Computed values

adsorbate-free monoclinic WO₃(001) surface, ordered monolayer of the thiol C12H10S (R-SH → RS* + H*, R = biphenyl-4-yl, H* on a surface anion), 3.69 molecules per nm², 2 per cell by r2SCAN+rVV10 on rev-vdW-DF2 geometries (remark: this kind of calculation missed its lab check; such changes were mostly too negative; protons moved, so the layer isn't quite the equation's product) => WF shift vs. uncoated substrate (flat-band vacuum-level step) -2.02 eV
Ir adatom on suspended single-layer 1H-MoS₂ with a single Re_Mo substitution by HSE06+rVV10 on r2SCAN+rVV10 geometries (remark: not checked against measurements) => Eb for penetration through the sheet, from the landing site 2.93 eV